Computed values

Ca3BiRu4O14 (space group R-3m, No. 166), Mössbauer signal from 99Ru nuclei by r2SCAN → site-averaged isomer shift δ_IS (rel. to Ru metal) -0.07 mm/s
TlBa2LaSe4 (space group P2/m, No. 10) by r²SCAN+rVV10 shifted to the HSE06 gap → long-wavelength index of refraction 2.48, optical permittivity ε_opt 6.15, refractive index at a wavelength of 589 nm 2.71, birefringence Δn at long wavelengths 0.078, birefringence at 589 nm 0.137, energy at which direct absorption first reaches 1 per micrometre 2.53 eV